{"formula": "ordered KNa0.5Li0.5Te", "sg": "P-4m2, no. 115", "xc": "DSH", "computed bandgap [eV]": 3.9}
{"formula": "KNa2Au3SbP", "sg": "R3m", "xc": "rev-vdW-DF2", "remark": "doubtful: the gap is so narrow that the bands may be crossed or inverted", "computed bandgap [eV]": 0.1}
{"formula": "HfAg5", "sg": "P4/mmm, no. 123", "case": "+2% biaxial strain parallel to (001), zero out-of-plane strain", "xc": "PBEsol+SOC", "computed bandgap [eV]": 0.0}
{"formula": "ScNaS2", "sg": "R-3m, no. 166", "case": "fixed ScInS2 cell", "xc": "r2SCAN meta-GGA", "computed bandgap [eV]": 2.0}